Formula  Space group  Functional  V/N [Å³ per atom]
triclinic GeSe3Tl2  P-1, No. 2  r2SCAN  30.5